Simulation summary

| compound | symmetry | case | functional | volume [Å³/atom] |
|---|---|---|---|---|
| SnZnO2 | P21/m | at 15 GPa | MACE-MPA-0+D3(BJ) (machine-learned potential) | 12.5 |